Computed values

We ran r²SCAN + Kubo-Greenwood on PBEsol geometries on Al lattice sites left vacant at random in Cu<sub>3</sub>Al (Pmmn) (6.2 defects per 100 lattice sites, i.e. 25% of the Al sublattice, static lattice, directionally averaged) (remark: not checked against measurements) and found that its electrical resistivity in the T → 0 limit is 21.2 micro-ohm cm and its residual electrical resistivity normalized by defect concentration is 3.4 μΩ cm per % of sites.
We ran r²SCAN+rVV10 on the band of the symmetric Si-Cl stretch of Cl bonded to Si (mixed with the symmetric Ge-Si stretch of Si bonded to two Cl and two Ge; one mode per cell) at the reacting site after the step SiCl2(g) → SiCl2* (at the two atoms of one dimer (bare Ge and bare Ge)) on otherwise H-covered Si(001)-2×1 (2.4 nm² cell) (remark: the product may have lower forms) and found that its mean bond length ⟨r⟩ of the stretching bonds is 2.049 Å, its k<sub>∥</sub> (Cartesian, interatomic, along the bond) is 14.9 eV/Å² and its contribution of the assigned motion to the band is 60 %.
When a Zn atom (neighbours O at 1.88, 1.93 and 1.98 Å; H at 1.59 Å; nearest metal Ga at 2.97 Å; 1.59 Å from the defect) at interstitial H (charge 0; as H on metal; nearest metals Zn at 1.6 Å, Zn at 1.7 Å, Zn at 2.6 Å, Zn at 2.7 Å and Ga at 3.3 Å) in amorphous GaZnO_x (Ga/Zn = 1/5) is calculated with LAK on r²SCAN geometries (remark: a learned potential made the glass; the structure isn't a minimum in HSE06; this form is never the stable one in HSE06), the integrated s spin density within the atom's PAW sphere is 0.003 electrons, the atomic p spin population (PAW sphere) is 0.012 electrons and the on-site d spin population (PAW sphere) is 0.072 electrons.
We ran optB88-vdW//rev-vdW-DF2 on Al(C2H5)Cp adsorbed on Al-terminated Al3Ti(110) (remark: the same calculation in rev-vdW-DF2 missed its lab check) and found that its E<sub>f</sub> [reference phases: Al(s), CH<sub>4</sub>(g), H<sub>2</sub>(g)] is 5.83 eV.
We ran HSE06-D3//r²SCAN+rVV10 on atomic O adsorbed on α-quartz SiO2(0001) with 9.7 geminal silanols per nm² (coverage 0.70 per nm², reacted: O2H (with OH from the surface, on Si)) (remark: the same calculation in r2SCAN+rVV10 missed its lab check; other products may be lower) and found that its reactive adsorption energy relative to the gas-phase molecule (negative = exothermic) is -1.41 eV.
When Cl substituting for Ru at the coincidence interface of RuAl(110) with Ta-terminated WC-type TaN(0001) (1.51 nm² of interface per solute atom, surface cell ratio 6:10, relative rotation 24.7°, residual TaN strain 1.6% / -0.5%) is calculated with RPBE (remark: the same calculation in r2SCAN missed its lab check; an idealized interface, with no sites tried inside the TaN; the conductor would break within itself first), the Rice-Wang ΔW<sub>sep</sub> per solute, solute retained on the cleaved TaN surface (< 0 embrittling) is -5.02 eV.
When a two-atom system of uncharged Nb and Os in free space (lowest potential curve found, separated-atom asymptote set to zero) is calculated with scalar-relativistic MP2 (remark: not checked against measurements), the interaction energy ΔE<sub>int</sub> at 0.9 Å is 372.7 eV and the interaction energy ΔE<sub>int</sub> at 1 Å is 219.8 eV.
When cyclo[C(C(CH<sub>2</sub>)(CH<sub>3</sub>))CHCHC(CH<sub>3</sub>)CHCH](ads) → cyclo[C(C(CH<sub>2</sub>)<sub>2</sub>)CHCHC(CH<sub>3</sub>)CHCH](ads) + H(ads) on Ru(10-15) is calculated with rev-vdW-DF2, the carbon-hydrogen distance in the activated complex (bond being broken) is 1.48 Å, the rigid-slab imaginary frequency at the first-order saddle point, given as a positive number is 767 1/cm, the net adsorbate charge at the transition state from Bader analysis is -0.70 e and the ZPE difference between transition state and initial state is -0.20 eV.
We ran PBE0-D3(BJ)//ωB97X-D3(BJ) on the gas-phase dissociation TaCl4(OPh) → TaCl4 + OPh (remark: not checked against measurements) and found that its ΔE<sub>diss</sub>(0 K) is 3.22 eV.
We ran PW6B95-D3(BJ)//ωB97X-D3(BJ) on the homogeneous gas reaction in which RuF5 and Zn(C2H5)2 swap ligands to yield Ru(C2H5)F4 and Zn(C2H5)F (remark: not checked against measurements) and found that its ΔH<sub>r</sub>(T = 298 K) is -245.9 kJ mol⁻¹.
We ran PBE0-D3(BJ) on r²SCAN+rVV10 geometries on one He atom in amorphous SiO<sub>2</sub> network averaging 1/6 OH group per Si atom (model stoichiometry Si<sub>36</sub>O<sub>75</sub>H<sub>6</sub>) (at one cell's lowest site, centred 3.2 Å from the nearest atom of the undisturbed glass, closest contacts He to O 3.20 Å and He to O 3.35 Å) (remark: not checked against measurements; the glass is a bond-switching model) and found that its solution energy (relative to the free gas, negative if bound) is -0.06 eV.
We ran r²SCAN+rVV10 on rescaled rev-vdW-DF2 geometries on diffusion of subsurface C toward the Ta(110) surface (1.6 C atoms/nm², from the lowest-energy site at a depth of 2.15–4.3 Å to the lowest-energy site within 2.15 Å below the surface) and found that its overall activation energy (no ZPE) is 2.01 eV.
When gaseous SO2Cl2 (name: sulfuryl chloride) is calculated with ωB97M-V//ωB97X-D3(BJ), the adiabatic electron affinity EA_ad is 2.74 eV.
When N on O's site next to a vacancy of La in hexagonal La2O3 (P-3m1) (charge +2, on the O site with 4 La at 2.37 to 2.45 Å) is calculated with DFT-r2SCAN, the Bader partial charge q on one lanthanum atom lying 3.4 Å from the defect center is 2.06 e, the Bader partial charge q on one oxygen atom lying 3.4 Å from the defect center is -1.38 e, the Bader partial charge q on one lanthanum atom lying 3.5 Å from the defect center is 2.08 e, the Bader partial charge q on one oxygen atom lying 3.7 Å from the defect center is -1.38 e, the Bader partial charge q on one oxygen atom lying 3.8 Å from the defect center is -1.43 e and the Bader partial charge q on one lanthanum atom lying 3.9 Å from the defect center is 2.10 e.
We ran PBEsol (partly with r²SCAN force constants) + T-matrix and Boltzmann transport on interstitial Fe in ZnInGaO<sub>4</sub> (R3m) (ordered structure, charge state +3, 5 unpaired electrons, phonon-carrier scattering neglected, defect concentration 1×10²⁰ cm⁻³, T = 300 K, RTA) (remark: the same calculation in r2SCAN missed its lab check on dopants that give free carriers; the defect's scattering is probably a little low; leaves out scattering by the defect's spin or reorientation; the real, disordered material conducts heat much less well) and found that its frequency at which the cumulative κ<sub>L</sub> reaches 50% of its total is 1.2 THz and its cutoff phonon mean free path for 50% accumulation of κ<sub>lat</sub> is 390 nm.
When the reaction C6H11O* + H2O → C6H12O + OH* at a full inhibitor layer of 3-hexyne (bound by hexyne + H* → C6H11*; 3.0 per nm²) on hydroxylated monoclinic ZrO<sub>2</sub> (-111) surface with a bridging OH density of 4.5 nm⁻² (1.33 nm² slab cell, gas phase at 10 Pa) is calculated with transition-state theory on ωB97M-V//r²SCAN+rVV10 (remark: r2SCAN+rVV10 missed its lab check on layers' densities and losses; the top comes before the co-reactant splits), the log10 of the site-normalized net reaction rate in s⁻¹ at 150 °C, with competing channels neglected is -5.9, the log10 of the site-normalized net reaction rate in s⁻¹ at 250 °C, with competing channels neglected is -3.6, the log10 of the site-normalized net reaction rate in s⁻¹ at 350 °C, with competing channels neglected is -2.9 and the log10 of the site-normalized net reaction rate in s⁻¹ at 450 °C, with competing channels neglected is -2.4.